{"formula": "bimolecular gas-phase addition step SiH4 + MoO2F2 → MoO(SiH3)(OH)F2", "xc": "transition-state theory with Eckart tunneling on ωB97M-V//ωB97X-D3(BJ)", "remark": "not checked against measurements; may be far slower at low pressure", "log10 of the reaction probability per collision (100 °C, high-pressure limit)": -26.6, "log10 of the reaction probability per collision (200 °C, high-pressure limit)": -21.9, "log10 of the reaction probability per collision (300 °C, high-pressure limit)": -18.8, "log10 of the reaction probability per collision (400 °C, high-pressure limit)": -16.5}
{"formula": "clean Ru(0001) surface", "case": "reaction RuO4 → RuO3* + O* at a full inhibitor layer of acetylacetone (enol) (bound by Hacac → C5H7O2* + ½ H2; 2.5 per nm²), less one molecule per cell,, lateral cell area 1.57 nm², under 10 Pa of gas", "xc": "transition-state theory on rev-vdW-DF2//r²SCAN+rVV10", "remark": "not checked against measurements; with estimated vibrations", "log10 of the reaction probability per collision (250 °C)": 0.0}
{"formula": "amorphous TiO2 surface with an OH density of 4.1 nm⁻²", "case": "reaction O-H* + HfCp(NMe2)3 → O-Hf(C5H5)(NMe2)2* + HNMe2 (HfCp(NMe2)3 = (cyclopentadienyl)tris(dimethylamido)hafnium), lateral cell area 1.46 nm², under 10 Pa of gas", "xc": "transition-state theory on HSE06-D3(BJ)//r²SCAN+rVV10", "remark": "r2SCAN+rVV10 missed its lab check on sticking probabilities; an upper limit; no saddle was found; one patch of a glass that a learned potential made", "log10 of the reaction probability per collision (250 °C)": 0.0}
{"formula": "the gas-phase abstraction MoO2I2 + SiCl3 → MoO2I + SiCl3I", "xc": "transition-state theory with Eckart tunneling on ωB97M-V//ωB97X-D3(BJ)", "remark": "not checked against measurements; part of the path wasn't followed, so the barrier may be higher; overstated, as the saddle lies below the reactants", "log10 of the reaction probability per collision (100 °C, high-pressure limit)": -5.4, "log10 of the reaction probability per collision (200 °C, high-pressure limit)": -5.5, "log10 of the reaction probability per collision (300 °C, high-pressure limit)": -5.6, "log10 of the reaction probability per collision (400 °C, high-pressure limit)": -5.6}
{"formula": "clean Mo(110) surface", "case": "reaction MoCl5 → MoCl4* + Cl* at a full inhibitor layer of benzaldehyde (bound by benzaldehyde → C7H5O* + ½ H2; 2.0 per nm²), less one molecule per cell,, lateral cell area 1.54 nm², under 10 Pa of gas", "xc": "transition-state theory on optB88-vdW//r²SCAN+rVV10", "remark": "not checked against measurements; an upper limit; with estimated vibrations", "log10 of the reaction probability per collision (400 °C)": 0.0}
{"formula": "gas-phase reaction HfI4 + B(OH)(OSiH3)2 → Hf(OB(OSiH3)2)I3 + HI", "case": "second reactant: a molecular model of boron's hydroxyl; surface modeled: silica", "xc": "transition-state theory with Eckart tunneling on ωB97M-V//ωB97X-D3(BJ)", "remark": "not checked against measurements; another of the model's groups binds in the highest saddle, which may lie too low", "log10 of the reaction probability per collision (100 °C, high-pressure limit)": -6.6, "log10 of the reaction probability per collision (200 °C, high-pressure limit)": -6.5, "log10 of the reaction probability per collision (300 °C, high-pressure limit)": -6.4, "log10 of the reaction probability per collision (400 °C, high-pressure limit)": -6.4}
{"formula": "the gas-phase reaction HCl + Si(NH2)4 → NH3 + SiCl(NH2)3", "case": "second reactant: a molecular model of an amino group; surface modeled: silicon nitride", "xc": "transition-state theory with Eckart tunneling on ωB97M-V//ωB97X-D3(BJ)", "remark": "not checked against measurements; overstated, as the saddle lies below the reactants", "log10 of the reaction probability per collision (100 °C, high-pressure limit)": -1.8, "log10 of the reaction probability per collision (200 °C, high-pressure limit)": -2.3, "log10 of the reaction probability per collision (300 °C, high-pressure limit)": -2.6, "log10 of the reaction probability per collision (400 °C, high-pressure limit)": -2.8}
{"formula": "bare TiN(100) slab", "case": "reaction Ru(EtCp)2 → C14H17Ru* + H* (by C-H scission, on the surface's metal atoms; Ru(EtCp)2 = bis(ethylcyclopentadienyl)ruthenium) at a full inhibitor layer of pivalic acid (bound by tBuCOOH → C5H9O2* + ½ H2; 3.9 per nm²), lateral cell area 1.78 nm², under 10 Pa of gas", "xc": "transition-state theory on optB88-vdW//r²SCAN+rVV10", "remark": "not checked against measurements; from a constrained structure, not a true saddle; the reference layer relaxed to a lower form; with estimated vibrations", "log10 of the reaction probability per collision (250 °C)": -27.6}
{"formula": "a-Si3N4 with an areal density of 4.3 per nm² for NH2 and 4.3 per nm² for NH", "case": "reaction N-H* + HfCp2Cl2 → N-Hf(C5H5)2Cl* + HCl (HfCp2Cl2 = dichlorobis(cyclopentadienyl)hafnium), lateral cell area 1.16 nm², under 10 Pa of gas", "xc": "transition-state theory on r²SCAN+rVV10", "remark": "this method missed its lab check on sticking probabilities; its edge-sharing tetrahedra may be unusually reactive; one patch of a glass that a learned potential made; the slab has a lower form", "log10 of the reaction probability per collision (250 °C)": -7.2}
{"formula": "clean W(110) surface", "case": "reaction Si(nPr)(OMe)3 → C6H15O3Si* + H* (by C-H scission; Si(nPr)(OMe)3 = trimethoxy(propyl)silane), lateral cell area 1.13 nm², under 10 Pa of gas", "xc": "transition-state theory on optB88-vdW//r²SCAN+rVV10", "remark": "r2SCAN+rVV10 missed its lab check on sticking probabilities; with estimated vibrations", "log10 of the reaction probability per collision (250 °C)": 0.0}
{"formula": "the gas-phase oxidative addition Ir(acac)(CO)2 + CH3OH → IrH(CH3O)(acac)(CO)2", "case": "acac: acetylacetonate", "xc": "transition-state theory with Eckart tunneling on ωB97M-V//ωB97X-D3(BJ)", "remark": "this method missed its lab check on rates; may be far slower at low pressure", "log10 of the reaction probability per collision (100 °C, high-pressure limit)": -28.3, "log10 of the reaction probability per collision (200 °C, high-pressure limit)": -23.5, "log10 of the reaction probability per collision (300 °C, high-pressure limit)": -20.3, "log10 of the reaction probability per collision (400 °C, high-pressure limit)": -18.0}
{"formula": "gas-phase ligand exchange Ir(acac)(cod) + Si2H6 → IrH(cod) + CH3C(O)CHC(CH3)OSiH2SiH3", "case": "acac: acetylacetonate, cod: 1,5-cyclooctadiene", "xc": "transition-state theory with Eckart tunneling on ωB97M-V//ωB97X-D3(BJ)", "remark": "not checked against measurements", "log10 of the reaction probability per collision (100 °C, high-pressure limit)": -20.2, "log10 of the reaction probability per collision (200 °C, high-pressure limit)": -15.5, "log10 of the reaction probability per collision (300 °C, high-pressure limit)": -13.0, "log10 of the reaction probability per collision (400 °C, high-pressure limit)": -11.8}